Computed values

## (CH3)3CNH2 on C2H5-precovered Ru(0001) (4.9 C2H5/nm²), 1.02 nm² cell
rev-vdW-DF2 results
remark: this method missed its lab check on clean surfaces; the layer rearranges into a higher form than its reference, and a lower one may exist; the layer has a lower arrangement that the search missed; the search may have missed a lower arrangement of the layer
adsorption energy (negative if bound): -0.51 eV
change in adsorption energy from the clean surface (positive if weaker): 0.93 eV

## N2 on NH-precovered Ir(211) (9.1 NH/nm²), 1.09 nm² cell
optB88-vdW//rev-vdW-DF2 results
remark: the same calculation in rev-vdW-DF2 missed its lab check on clean surfaces; the layer rearranges into a higher form than its reference, and a lower one may exist
adsorption energy (negative if bound): -0.36 eV
change in adsorption energy from the clean surface (positive if weaker): 0.59 eV

## SiCl4 on Ni/Si-terminated NiSi(111) + 1.3 iPr-amd/nm² precoverage, 1.54 nm² cell, iPr-amd: N,N'-diisopropylacetamidinate
r²SCAN+rVV10//rev-vdW-DF2 results
remark: the same calculation in rev-vdW-DF2 missed its lab check on clean surfaces
adsorption energy (negative if bound): -0.47 eV

## Mo(N(CH3)2)4 coadsorbed with 10.8 H per nm² on Mo(321), 1.67 nm² cell
rev-vdW-DF2 results
remark: this method missed its lab check on clean surfaces
adsorption energy (negative if bound): -2.92 eV

## MoO2Cl2 adsorbed on GaN(0001), with three Cl for every four top Ga atoms, coverage 0.95 per nm², intact
ωB97M-V//r²SCAN+rVV10 results
remark: not checked against measurements; distant slab atoms move, so it may depend on the cell's size; the slab has an unscreened polarization field
adsorption energy (negative if bound): -0.67 eV